Simulation summary

| compound | system | method | remark | infrared intensity (per cell, field normal to the surface) [km/mol] |
|---|---|---|---|---|
| α-quartz SiO<sub>2</sub>(0001), bare and siloxane-reconstructed | band of the umbrella of CH3 bonded to N (mixed with the antisymmetric deformation of CH3 bonded to N; 2 modes per cell) at the reacting site after the step SiMe3(NMe2) → SiMe3* + NMe2*, lateral cell size 1.4 nm² | rev-vdW-DF2 | not checked against measurements; the product may have lower forms | 0.6 |